formula; space group; system; expt.; theory; remark; m_e* [m0]
YAl2GaN4; Cmmm; +4.5% biaxial strain in the (010) plane; -; RPBE; -; 0.18
hexagonal dirubidium selenide; P6_3/mmc; at p = 0.5 GPa; -; WC; -; 0.23
orthorhombic tantalum(V) oxide; Pmmn; biaxial ε_∥ = +1.5%, (010) plane; -; DFT-PBE; -; 0.53
rhombohedral Bi2Se3; R-3m; -; electron mass 0.16 m_e (density-of-states, from transport, extrapolated to band edge); r²SCAN+D3(BJ); -; 0.13
trigonal Hf2GeO6; P-3m1; -; -; DFT-PBE; -; 0.90
LuBiAl2O6; R3; -1.2% biaxial strain in the (0001) plane; -; mBJ; -; 0.51
rhombohedral MgPbSe2; R3m; -; -; RPBE; -; 0.57
trigonal Cu2InAlO4; P-3m1; biaxial ε_∥ = +0.8%, (0001) plane; -; DFT-PBE; -; 0.54
macedonite (lead titanium oxide); -; biaxial ε_∥ = +1.6%, (110) plane; -; DFT (LDA); doubtful; 0.75
rhombohedral CdMg4S3Se2; R3m; -; -; DFT-r2SCAN; -; 0.26
tetragonal ZnSnO2; P4mm; -; -; r²SCAN+rVV10; -; 0.52
GaAl2P3; C222; -; -; DFT (LDA); doubtful; 0.34
orthorhombic KAg2Cl3; Immm; -; -; DFT (LDA); -; 0.30
monoclinic Cd7SeSTe5; Cm; constrained to the Hg7SeSTe5 lattice; -; WC; -; 0.06
ZrSn2S2Se4; P3m1; -; -; DFT (LDA); doubtful: the gap is so narrow that the bands may be inverted; 0.46
Si3Ge3N8; Pm; +1% biaxial strain in the (001) plane, other dimensions held; -; DFT-PBE; -; 0.36
rhombohedral NaLiClBr; R3m; -2.25% strain applied along the [0001] axis; -; LDA (VWN); -; 0.37
monoclinic ScCu2InO4; C2/m; +1% strain applied along the [001] axis; -; DFT-PBEsol; -; 0.51
Al4PAs3; Pc; -; -; DFT (LDA); doubtful; 0.31
AlB3N4; Imm2; at 1.5 GPa; -; GLLB-SC; -; 0.69
hexagonal tripotassium antimonide; -; at p = 2 GPa; -; GLLB-SC; -; 0.27
Li16Nb2N8O; R-3; +1.6% biaxial strain in the (0001) plane; -; DFT-PBE; -; 1.02
hexagonal Ga2AlN3; P6_3mc; -; -; RPBE+D3; -; 0.21
cubic Lu2ZnS4; Fd-3m; -; -; LAK; -; 0.28
spinel CdY2Se4; -; -; -; DFT (LDA); -; 0.13
Cs3CoBr5; I4/mcm; -; -; DFT-PBEsol; doubtful; 2.80
magnesium monoxide; -; at p = 3 GPa; -; PBE+D3; -; 0.35
trigonal ordered Mg0.375Zn0.625O; P3m1; -; -; PW91; -; 0.24
rhombohedral strontium magnesium tetrafluoride; R-3m; -; -; DFT-PBE; -; 0.50
ordered ZrS0.5Se1.5; -; two-dimensional crystal; -; DFT (LDA); -; 0.31
BaSrTi2O6; Amm2; -1.5% uniaxial strain along [001]; -; DFT (LDA); -; 0.59
cubic perovskite CaHfO3; Pm-3m; at 2 GPa; -; WC; -; 0.49